First-principles data

compound & system & functional & remark & Bader partial charge on the reacting O atom in the transition-state structure [e] & Bader partial charge on the reacting H atom in the transition-state structure [e] & Bader partial charge on the reacting Hf atom in the transition-state structure [e] & Bader partial charge on the reacting C atom in the transition-state structure [e] \\
\hline
a-SiO$_2$ (4.1 OH/nm²) & reaction O-H* + HfCp2Me2 → O-Hf(C5H5)2Me* + CH4 (HfCp2Me2 = bis(cyclopentadienyl)dimethylhafnium) at a full inhibitor layer of acetic acid (bound by AcOH + OH* → C2H3O2* + H2O; 3.4 per nm²), less one molecule per cell,, 1.45 nm² supercell & r2SCAN+rVV10 & one patch of a glass that a learned potential made; the slab has a lower form & -1.54 & 0.44 & 2.21 & -0.50 \\